DFT results

| formula | symmetry | case | theory | remark | γ_surf [J m⁻²] |
|---|---|---|---|---|---|
| MoGeSi | No. 43 | (010) facet, 8.8 Å film | PET-MAD-S 1.6 (machine-learned potential) | - | 1.6 |
| Al2InScN4 | No. 156 | (11-20) facet, 5.0 Å film | DFT (PBEsol) | - | 1.7 |
| WVGe2Si2 | No. 65 | (010) facet, 8.0 Å film | PET-OMat-S (machine-learned potential) | - | 1.6 |
| Si5C | No. 156 | (11-20) facet, 5.4 Å film | r2SCAN meta-GGA | doubtful: it includes the strain energy of another functional's geometry | 1.1 |
| PdTh | No. 62 | (001) facet, 8.7 Å film | PET-OMat-S (machine-learned potential) | - | 1.3 |
| MgZn2-type Au2K | - | (10-10) facet, 5.0 Å film | PW91 | doubtful: it includes the strain energy of another functional's geometry | 0.3 |
| Si2CGe | No. 8 | (010) facet, 6.9 Å film | DFT-LDA | doubtful: it includes the strain energy of another functional's geometry | 1.3 |
| Sn2GeSeTe2 | No. 156 | (11-20) facet, 8.7 Å film | SCAN | doubtful: it includes the strain energy of another functional's geometry | 0.3 |